Task: estimate the PBEsol result for rhombohedral Ga1 In1 P1 Sb1 (R3m, No. 160).
Answer: lattice parameter a 4.239 Å, unit cell dimension c 20.74 Å, theoretical density 5.206 g/cc, average distance from each atom to its closest neighbor 2.476 Å, shortest Ga–neighbor distance in the first coordination shell 2.354 Å and maximum distance from Ga to its first-shell neighbors 2.617 Å